Simulation summary

Formula; Space group; Case; experiment; Theory; Remark; Surface energy [J/m2]
FeB-type lanthanum monosilicide(010) surface; -; thickness t = 8.0 Å; -; r2SCAN; doubtful: it includes the strain energy of another functional's geometry; 0.9
ordered Cd₀.₅Zn₀.₅Se₀.₅Te₀.₅(112̄0) surface; No. 160; thickness t = 6.4 Å; -; PBEsol; -; 0.4
zinc-blende gallium(III) phosphide(110) surface; -; thickness t = 5.8 Å; surface energy = 1.9 J/m² (zinc-blende, (110) face); LAK; doubtful: it includes the strain energy of another functional's geometry; 1.0
Co9 Cu1(010) surface; No. 38; thickness t = 18.8 Å; -; LDA; doubtful: it includes the strain energy of another functional's geometry; 3.8
Ag3 Pd1(100) surface; No. 139; thickness t = 10.3 Å; -; r2SCAN; -; 1.2
ordered Mg₀.₅Cd₀.₅Se(110) surface; No. 122; thickness t = 17.0 Å; -; r2SCAN; doubtful: it includes the strain energy of another functional's geometry; 0.5
CsCl-type LiHg(110) surface; -; thickness t = 11.5 Å; -; PBEsol; -; 0.6
In1 La2 Ni2(100) surface; No. 127; thickness t = 7.5 Å; -; vdW-DF; doubtful: it includes the strain energy of another functional's geometry; 1.2
ordered In₀.₄Ga₀.₄Al₀.₂P(112̄0) surface; No. 160; thickness t = 4.0 Å; -; PBEsol; -; 0.6
Mn1 Si4 V1(100) surface; No. 12; thickness t = 15.1 Å; -; LDA; doubtful: it includes the strain energy of another functional's geometry; 2.5
TiCo2Mn; Fm-3m; (110) surface, 8.0 Å film; -; LDA; -; 2.6
Al2 Au1 Co1 Tl2(112̄0) surface; No. 166; thickness t = 4.2 Å; -; r2SCAN; doubtful: it includes the strain energy of another functional's geometry; 0.9